Calculated properties

According to PBEsol, CuZn3Sn2 [Pmm2, no. 25] (under biaxial strain of +1.5% in the (100) plane) (remark: doubtful) has an energy relative to the unstrained cell of 3.047 meV/atom.

At the PET-MAD-S 1.6 (machine-learned potential) level, Nb2Ti6Si7Ge [Pmmm, no. 47] (shear strain of +0.75% between the [100] and [010] directions) shows an energy relative to the unstrained cell of 0.153 meV/atom and a shear stress of 0.400 GPa.

At the PBE level, PbSrHf2O6 [Pmm2, no. 25] (shear strain of +0.75% between the [010] and [100] directions) shows an energy relative to the unstrained cell of 0.198 meV/atom and a shear stress of 0.582 GPa.

According to PBE+D3(BJ), Sb2Te3 [R-3m, no. 166] (uniaxially strained by +4.5% along [11-20]) has an energy relative to the unstrained cell of 9.465 meV/atom and a uniaxial stress, positive in tension of 2.131 GPa.

At the SevenNet-0 (machine-learned potential) level, CuSeO4 [Cmcm, no. 63] (uniaxially strained by +0.75% along [100]) shows an energy relative to the unstrained cell of 0.207 meV/atom and a uniaxial stress, positive in tension of 0.696 GPa.

At the PET-OMat-S (machine-learned potential) level, hexagonal NiSe [P63/mmc] (+1% biaxial strain in the (0001) plane) shows an energy relative to the unstrained cell of 1.569 meV/atom and a mean in-plane stress, positive in tension of 1.630 GPa.

At the GFN1-xTB (tight binding) level, Al8P7As [Pmm2] (+2% uniaxial strain along [010], other dimensions held) shows an energy relative to the unstrained cell of 3.066 meV/atom and a uniaxial stress, positive in tension of 2.166 GPa.

At the PBEsol level, TaVMoO8 [Cm, no. 8] (-2.25% (010) biaxial strain, out-of-plane dimension fixed) shows an energy relative to the unstrained cell of 18.19 meV/atom and a mean in-plane stress, positive in tension of -9.746 GPa.

According to MACE-MPA-0 (machine-learned potential), MnZnTe2 [P-4m2, no. 115] (under biaxial strain of -1.5% in the (001) plane) has an energy relative to the unstrained cell of 2.122 meV/atom and a mean in-plane stress, positive in tension of -0.740 GPa.

According to PBEsol, Ga2PSb [P-4m2, no. 115] (under biaxial strain of +1% in the (001) plane) has an energy relative to the unstrained cell of 1.449 meV/atom and a mean in-plane stress, positive in tension of 1.042 GPa.

According to LDA, marcasite-type FeSe2 (+3% [001] uniaxial strain, lateral dimensions fixed) (remark: doubtful) has an energy relative to the unstrained cell of 11.61 meV/atom and a uniaxial stress, positive in tension of 7.697 GPa.

At the SevenNet-0 (machine-learned potential) level, BaTiO2S [Pm, no. 6] (uniaxially strained by -2.4% along [010]) shows an energy relative to the unstrained cell of 2.869 meV/atom and a uniaxial stress, positive in tension of -2.107 GPa.

According to PET-OMat-S (machine-learned potential), HfTiN [Cmmm] (+1.2% uniaxial strain along [001]) has an energy relative to the unstrained cell of 2.157 meV/atom and a uniaxial stress, positive in tension of 4.083 GPa.

At the MACE-MPA-0 (machine-learned potential) level, HfZrN2 [P-3m1, no. 164] (+1.5% [11-20] uniaxial strain, lateral dimensions fixed) shows an energy relative to the unstrained cell of 3.764 meV/atom and a uniaxial stress, positive in tension of 6.623 GPa.

According to PBEsol, CoB [Pnma] (+2% uniaxial strain along [100]) has an energy relative to the unstrained cell of 2.809 meV/atom and a uniaxial stress, positive in tension of 5.435 GPa.

According to SCAN, cubic LaAlO3 (uniaxially strained by -1.6% along [111]) has an energy relative to the unstrained cell of 3.459 meV/atom and a uniaxial stress, positive in tension of -6.625 GPa.

At the PBEsol level, rock salt KF (+2% [001] uniaxial strain, lateral dimensions fixed) shows an energy relative to the unstrained cell of 1.049 meV/atom and a uniaxial stress, positive in tension of 1.240 GPa.

At the PBEsol level, a sheet of SnGeBi4Se8 (+2.4% biaxial strain in its plane) shows an energy relative to the unstrained cell of 7.884 meV/atom and a mean in-plane stress, positive in tension of 2.534 N/m.

According to PET-OMAD-S (machine-learned potential), NiAs2 [C2/c, no. 15] (uniaxially strained by +1% along [001]) has an energy relative to the unstrained cell of 1.199 meV/atom and a uniaxial stress, positive in tension of 2.302 GPa.

At the SevenNet-0 (machine-learned potential) level, CuO [P42/mmc, no. 131] (under biaxial strain of +1.5% in the (100) plane) shows an energy relative to the unstrained cell of 3.417 meV/atom and a mean in-plane stress, positive in tension of 3.313 GPa.

According to EAM (force field), CoFe [Cmmm, no. 65] (under biaxial strain of -1% in the (001) plane) has an energy relative to the unstrained cell of 2.622 meV/atom and a mean in-plane stress, positive in tension of -3.811 GPa.

According to MACE-MPA-0 (machine-learned potential), CrWVO6 [P-421m, no. 113] (+2.4% (001) biaxial strain, out-of-plane dimension fixed) has an energy relative to the unstrained cell of 15.06 meV/atom and a mean in-plane stress, positive in tension of 8.488 GPa.

According to GFN1-xTB (tight binding), NiSi2 [Fm-3m] (-0.8% uniaxial strain along [001]) has an energy relative to the unstrained cell of -0.021 meV/atom and a uniaxial stress, positive in tension of -0.002 GPa.

At the PBEsol level, wurtzite SiC (under biaxial strain of -0.75% in the (0001) plane) shows an energy relative to the unstrained cell of 2.363 meV/atom and a mean in-plane stress, positive in tension of -4.665 GPa.

According to PET-OMat-S (machine-learned potential), cubic BaTiO3 [Pm-3m] (-2% biaxial strain in the (001) plane) has an energy relative to the unstrained cell of 10.62 meV/atom and a mean in-plane stress, positive in tension of -6.748 GPa.

At the MACE-MPA-0 (machine-learned potential) level, InGaSb2 [P3m1, no. 156] (uniaxially strained by -3.6% along [11-20]) shows an energy relative to the unstrained cell of 7.928 meV/atom and a uniaxial stress, positive in tension of -2.139 GPa.

According to PET-OMat-S (machine-learned potential), gamma-brass (Cu5Zn8) (under biaxial strain of -0.5% in the (001) plane) has an energy relative to the unstrained cell of 0.375 meV/atom and a mean in-plane stress, positive in tension of -0.887 GPa.

According to PBEsol, YScTa2O8 [P2] (-0.8% uniaxial strain along [010]) has an energy relative to the unstrained cell of 0.307 meV/atom and a uniaxial stress, positive in tension of -0.711 GPa.

According to SevenNet-l3i5 (machine-learned potential), CoSbO4 [I-4m2, no. 119] (+1.6% (100) biaxial strain, out-of-plane dimension fixed) has an energy relative to the unstrained cell of 4.791 meV/atom and a mean in-plane stress, positive in tension of 3.689 GPa.

At the PET-OMat-S (machine-learned potential) level, Sc3InN4 [R-3m, no. 166] (+3.6% [1-100] uniaxial strain, lateral dimensions fixed) shows an energy relative to the unstrained cell of 16.53 meV/atom and a uniaxial stress, positive in tension of 12.12 GPa.

At the r²SCAN level, rutile TiO2 (under biaxial strain of +2.4% in the (001) plane) shows an energy relative to the unstrained cell of 12.50 meV/atom and a mean in-plane stress, positive in tension of 8.317 GPa.

According to SevenNet-l3i5 (machine-learned potential), Cs3BrI2 [I4/mmm, no. 139] (under biaxial strain of -0.75% in the (001) plane) has an energy relative to the unstrained cell of 0.414 meV/atom and a mean in-plane stress, positive in tension of -0.158 GPa.